Simulation summary

Nb4N3 [I4/mmm], F trapped at a vacancy of N, the lowest of the inequivalent N sites
functional: r2SCAN+rVV10 on rescaled r2SCAN geometries
remark: not checked against measurements; the lowest interstitial has a host atom off its site, which may take a high barrier to reach
log₁₀ c_v for 50% F trapping at 100 °C (c_v in vacancies per host atom): -13.1
log₁₀ c_v for 50% F trapping at 400 °C (c_v in vacancies per host atom): -7.2
log₁₀ c_v for 50% F trapping at 800 °C (c_v in vacancies per host atom): -4.4